GGA-PBE run on Sr2InTaO6 (C2/m, no. 12), under biaxial strain of +3% in the (100) plane, other dimensions fixed finished: ⟨dNN⟩ = 2.156 Å, minimum first-shell coordination distance d_min of Sr = 2.603 Å, d_max from Sr to its first coordination shell = 2.699 Å